DFT results

crystal	theory	remark	valence offset (film less substrate) [eV]	conduction offset (film less substrate) [eV]
cubic GaN(110)/trigonal HfS2(0001) junction	r2SCAN+rVV10 with HSE06 band edges	-	0.578	1.74
tetragonal NaMgAs(101)/tetragonal Sm2O2Te(101) junction	r2SCAN+rVV10 with HSE06 band edges	4f levels left out	0.120	-0.150
C54 RuAl2(001)/orthorhombic BaCl2(001) junction	r2SCAN+rVV10 with HSE06 band edges	-	3.89	-1.77
tetragonal MnF2(100)/cubic GaAs(110) junction	r2SCAN+rVV10 with HSE06 band edges	-	-1.90	1.61
F-43m CdTe(110) on P42/mnm Bi2MgO6(100)	r2SCAN+rVV10 with HSE06 band edges	-	0.909	1.13
cubic CdTe(100)/tetragonal BaTe2(112) junction	r2SCAN+rVV10 with HSE06 band edges	-	-0.498	-0.286
Pbcn BiVO4(010) on F-43m BAs(110)	r2SCAN+rVV10 with HSE06 band edges	-	-3.13	-1.34
I-4 ZnGa2Se4(100) on Fm-3m HgF2(100)	r2SCAN+rVV10 with HSE06 band edges	-	2.34	2.28
Pm-3m Ca3PN(110) on Pm-3m SrTiO3(110)	r2SCAN+rVV10 with HSE06 band edges	-	3.06	1.34
scheelite-type CaZnF4(101)/hexagonal BN(0001) junction	r2SCAN+rVV10 with HSE06 band edges	-	-2.84	-0.533
orthorhombic CaB2O4(101)/cubic CaTe(100) junction	r2SCAN+rVV10 with HSE06 band edges	-	-3.51	1.68
bixbyite-type Pr2O3(100)/kesterite-type Cu2ZnSnS4(100) junction	r2SCAN+rVV10 with HSE06 band edges	4f levels left out	-1.32	2.39
monoclinic MgV2O6(001)/rhombohedral FeBO3(10-14) junction	r2SCAN+rVV10 with HSE06 band edges	-	-0.465	-0.216
defect chalcopyrite ZnAl2Se4(100)/cubic Si(100) junction	r2SCAN+rVV10 with HSE06 band edges	-	-0.961	1.15
orthorhombic K2S3(110)/chalcopyrite MgGeAs2(100) junction	r2SCAN+rVV10 with HSE06 band edges	-	-0.800	0.0541
cubic BaS(100)/hexagonal AlN(10-10) junction	r2SCAN+rVV10 with HSE06 band edges	-	0.502	-2.08
trigonal MgCl2(0001)/t-HfO2(101) junction	r2SCAN+rVV10 with HSE06 band edges	-	-1.25	-0.552
P3121 GaPO4(10-10) on Pna21 MgSiN2(010)	r2SCAN+rVV10 with HSE06 band edges	-	-1.39	-0.267
Pa-3 SrN2O6(100) on Pnma Cs2S(100)	r2SCAN+rVV10 with HSE06 band edges	-	-4.64	-2.08
cubic LiBr(100)/cubic RbF(100) junction, lattice match 2	r2SCAN+rVV10 with HSE06 band edges	-	1.74	0.130
orthorhombic Ba5Sb4(100)/cubic NaCl(100) junction	r2SCAN+rVV10 with HSE06 band edges	-	4.28	-1.70
cubic InSb(110)/tetragonal Ga2AsP(100) [zincblende (110)] junction	r2SCAN+rVV10 with HSE06 band edges	-	0.502	-1.17
hexagonal CdS(10-10)/tetragonal BaS3(100) junction	r2SCAN+rVV10 with HSE06 band edges	-	-0.480	-0.740
orthorhombic Mg2SiO4(100)/tetragonal SnO2(101) junction	r2SCAN+rVV10 with HSE06 band edges	-	-0.422	3.51
F-43m BeSe(110) on Ia-3 Dy2O3(110)	r2SCAN+rVV10 with HSE06 band edges	4f levels left out	2.28	0.126
emplectite BiCuS2(001)/tetragonal SnF4(001) junction	r2SCAN+rVV10 with HSE06 band edges	-	4.86	0.517
α-CaF2(111)/trigonal CaZn2P2(0001) junction	r2SCAN+rVV10 with HSE06 band edges	-	-5.69	2.31
orthorhombic Cs2Se3(110)/cubic InP(111)B junction, lattice match 2	r2SCAN+rVV10 with HSE06 band edges	-	-0.162	0.0944
L-Mg2NF(001)/antifluorite K2Te(111) junction	r2SCAN+rVV10 with HSE06 band edges	-	-0.121	0.770
Pnma YScO3(100) on I-42d AgGaS2(110)	r2SCAN+rVV10 with HSE06 band edges	-	-1.83	2.20
rhombohedral ZnPdF6(11-20)/tetragonal GeO2(100) junction	r2SCAN+rVV10 with HSE06 band edges	-	-1.73	-1.58
orthorhombic Bi2MoO6(110)/cubic Si(100) junction, lattice match 2	r2SCAN+rVV10 with HSE06 band edges	-	-2.30	-0.373